DFT results

At the rev-vdW-DF2 level, the formation of 2 NH2* from N2H4* on Mo(321) at a precoverage of 2.7 CH2CHCH2 nm⁻² (1.11 nm² of surface per periodic cell) (remark: this method missed its lab check on clean surfaces' barriers) shows a reverse activation barrier from the separately adsorbed products of 3.42 eV and a transition-state destabilization relative to the clean surface, both energies referenced to the gas (positive = less stable) of 0.47 eV. At the RPBE//rev-vdW-DF2 level, the reaction Si2H6* + Cl* → SiH3SiH2* + HCl* on Si-terminated PtSi(011) (axes b < a < c) precovered with 6.3 Cl per nm² (1.58 nm² of surface per periodic cell) (remark: the barrier may be too high, as the path starts above the reactants' lowest state; the surface itself rearranges; the layer rearranges into a higher form than its reference, and a lower one may exist) shows a reverse activation barrier from the separately adsorbed products of 1.70 eV. At the RPBE//rev-vdW-DF2 level, SiH3Cl(ads) → SiH3(ads) + Cl(ads) over Cl-precovered (8.5 per nm²) Co/Si-terminated CoSi(100) (1.17 nm² of surface per periodic cell) (remark: the surface itself rearranges; the layer rearranges into a higher form than its reference, and a lower one may exist; the saddle has no imaginary mode on a rigid slab) shows a reverse activation barrier from the separately adsorbed products of 2.11 eV. According to r2SCAN+rVV10//rev-vdW-DF2, the reaction SiH4* → SiH3* + H* on Si-terminated NbSi2(10-12) precovered with 16.9 Nb per nm² (1.53 nm² cell) (remark: the same calculation in rev-vdW-DF2 missed its lab check on clean surfaces' barriers; the surface itself rearranges; the layer rearranges into a lower form than its reference; an adsorbed state may be short-lived; counts from the reactant's rearranged layer; the layer is metastable) has a reverse activation barrier from the separately adsorbed products of 0.94 eV. At the RPBE//rev-vdW-DF2 level, HCOOH* → CHOH* + O* on Ru(0001) with 1.3 hfac ligands per nm² preadsorbed (1.59 nm² cell, hfac: hexafluoroacetylacetonate) shows a reverse activation barrier from the separately adsorbed products of 1.27 eV. At the optB88-vdW//rev-vdW-DF2 level, the dissociation of adsorbed MoCl5 into adsorbed MoCl4 and Cl on Mo-covered, Si-terminated tetragonal MoSi2(112) (19.4 Mo nm⁻²) (1.24 nm² of surface per periodic cell) (remark: the same calculation in rev-vdW-DF2 missed its lab check on clean surfaces' barriers; an adsorbed state may be short-lived; it may split as it lands; the surface itself rearranges; the layer rearranges into a lower form than its reference; the saddle has no imaginary mode on a rigid slab; further bonds break past the saddle) shows a reverse activation barrier from the separately adsorbed products of 1.96 eV. According to RPBE//rev-vdW-DF2, the reaction CH3CH2I* → CH3CHI* + H* on Ir(111) precovered with 1.9 hfac per nm² (1.61 nm² cell, hfac: hexafluoroacetylacetonate) has a reverse activation barrier from the separately adsorbed products of 0.46 eV. According to rev-vdW-DF2, the dissociation of adsorbed SiH4 into adsorbed SiH3 and H on W-covered, Si-terminated tetragonal WSi2(112) (18.5 W nm⁻²) (1.24 nm² of surface per periodic cell) (remark: this method missed its lab check on clean surfaces' barriers; an adsorbed state may be short-lived; the surface itself rearranges; the layer rearranges into a higher form than its reference, and a lower one may exist; the layer is metastable; only an estimate, as no saddle converged) has a reverse activation barrier from the separately adsorbed products of 1.48 eV. According to r2SCAN+rVV10//rev-vdW-DF2, the dissociation of adsorbed CH3CH2I into adsorbed CH2CH2I and H on CH2CHCH2-precovered Rh(111) (3.0 CH2CHCH2 per nm²) (1.01 nm² of surface per periodic cell) (remark: the same calculation in rev-vdW-DF2 missed its lab check on clean surfaces' barriers; the layer rearranges into a higher form than its reference, and a lower one may exist; an adsorbed state may be short-lived; the slab's lower magnetic state isn't used) has a reverse activation barrier from the separately adsorbed products of 0.77 eV. At the rev-vdW-DF2 level, the reaction SiI* + H* → HI* + Si* on Si-terminated TaSi2(10-12) precovered with 7.9 Si per nm² (1.53 nm² of surface per periodic cell) (remark: this method missed its lab check on clean surfaces' barriers) shows a reverse activation barrier from the separately adsorbed products of 0.05 eV. According to RPBE//rev-vdW-DF2, the reaction SiH3CH3* → CH3* + SiH3* on Si-terminated MnP-type RhSi(011) (axes b < a < c) precovered with 4.4 PF3 per nm² (1.58 nm² of surface per periodic cell) (remark: only an estimate, as no saddle converged) has a reverse activation barrier from the separately adsorbed products of 2.35 eV and an energy of the activated complex relative to the reactant in the gas phase of 3.22 eV. At the rev-vdW-DF2 level, the surface reaction SiH3Cl_ad → SiH3_ad + Cl_ad on Si-terminated Mo3Si(110) in the presence of 7.4 coadsorbed Br per nm² (1.35 nm² of surface per periodic cell) (remark: this method missed its lab check on clean surfaces' barriers; the layer rearranges into a higher form than its reference, and a lower one may exist; an adsorbed state may be short-lived) shows a reverse activation barrier from the separately adsorbed products of 0.09 eV. At the rev-vdW-DF2 level, the reaction H2* → 2 H* on Al/Ni-terminated NiAl(110) precovered with 14.9 H per nm² (0.94 nm² cell) (remark: this method missed its lab check on clean surfaces' barriers; the layer rearranges into a higher form than its reference, and a lower one may exist; DFT didn't follow the whole path) shows a reverse activation barrier from the separately adsorbed products of 0.55 eV. According to r2SCAN+rVV10//rev-vdW-DF2, the dissociation of adsorbed AlH(CH3)2 into adsorbed Al(CH3)2 and H on Al/Ir-terminated IrAl(110) with 9.8 preadsorbed F atoms per nm² (1.02 nm² of surface per periodic cell) (remark: the same calculation in rev-vdW-DF2 missed its lab check on clean surfaces' barriers; the surface itself rearranges; an adsorbed state may be short-lived; the layer has a lower arrangement that the search missed; the saddle has no imaginary mode on a rigid slab; the layer rearranges into a higher form than its reference, and a lower one may exist; the search may have missed a lower arrangement of the layer; may include a further rebuilding of the surface) has a reverse activation barrier from the separately adsorbed products of 0.23 eV. According to RPBE//rev-vdW-DF2, the reaction Si2H6* + Cl* → SiH3SiH2* + HCl* on Ni-terminated δ-Ni2Si(100) (axes b < a < c) precovered with 5.7 Cl per nm² (1.05 nm² cell) (remark: an adsorbed state may be short-lived; the layer rearranges into a higher form than its reference, and a lower one may exist; an adsorbate has partly split) has a reverse activation barrier from the separately adsorbed products of 1.17 eV. According to RPBE//rev-vdW-DF2, the reaction CuI* + H* → Cu* + HI* on Al-terminated θ-CuAl2(001) precovered with 19.2 H per nm² (1.46 nm² of surface per periodic cell) (remark: the surface itself rearranges; the layer rearranges into a higher form than its reference, and a lower one may exist; the path's real top is probably higher; only an estimate, as no saddle converged) has a reverse activation barrier from the separately adsorbed products of 0.77 eV.